Simulation summary

With r2SCAN + Landauer transport, we obtain for the manganese-containing Σ = 3 (111)[1-10] symmetrical tilt (coherent twin) boundary in face-centred cubic Ir (substitutional solute on the Ir site, 1.3 atoms nm⁻²) (remark: this method missed its lab check on pure metals' clean boundaries; what a magnetic solute adds depends strongly on the functional; may not be converged) a solute-induced increase in specific grain boundary resistance of 0.0822 fΩ m², a RA product of 0.180 fΩ m², an average reflection probability R of 25.4 % and a Landauer–Büttiker conductance per unit area of 1.412 ×10¹⁵ S/m².